DFT results

Formula & System & Method & Remark & Electronic energy ΔE of the prereaction complex referenced to the free reactants [kJ mol⁻¹] & Electronic energy ΔE of transition state 1 (2 hydrogen transfers and Si–O bond formation) referenced to the free reactants [kJ mol⁻¹] & Electronic energy of adduct IM1 with respect to the separated reactants [kJ mol⁻¹] & Electronic energy of TS2 (H transfer) relative to the separated reactants [kJ mol⁻¹] & Electronic energy of the second reaction intermediate (adduct) measured from the reactants at infinite separation [kJ mol⁻¹] & Electronic energy of TS3 (Si-O bond cleavage) relative to the separated reactants [kJ mol⁻¹] \\
\hline
the aqueous cleavage of the Si-O bond of Si(OSiH3)2(OH)-OSiH3 (a cluster model of SiO2) by water (helped by NH4⁺) & 3 further explicit waters, etchant at 1 mol/L, associative path & ωB97M-V/SMD//B3LYP-D4 & this method missed its lab check & -42.4 & 14.0 & 2.2 & 6.1 & -4.3 & -2.8 \\